Computed values

With GGA-PBEsol, we obtain for ScCuHfS4 (No. 74) a compression modulus of 91 GPa.
With r²SCAN, we obtain for Hf3Ag2AuZn6 (No. 71) a compression modulus of 124 GPa.
Calculations on NbRuBi (No. 216) with HSE06 yield a compression modulus of 175 GPa.
Calculations on Nb2Mo2CN3 (No. 6) with SevenNet-l3i5 (machine-learned potential) yield a compression modulus of 314 GPa.
With GGA-PBEsol, we obtain for Sr2Sc (I4/mmm) a compression modulus of 19 GPa.
With r²SCAN, we obtain for La2PAs (No. 166) a compression modulus of 73 GPa.
Calculations on BaNi2As2 (No. 164) with PET-OMat-S (machine-learned potential) yield a compression modulus of 71 GPa.
With HSE06, we obtain for Co4Al3Si (No. 229) (remark: doubtful) a compression modulus of 179 GPa.